First-principles data

With r²SCAN, we obtain for ZnBe26Se27 (space group F-43m) a volume of 17.4 Å^3/atom.
Calculations on Hf$_{5}$NbN$_{6}$ (space group C2/m) with r²SCAN yield a volume of 11.5 Å^3/atom.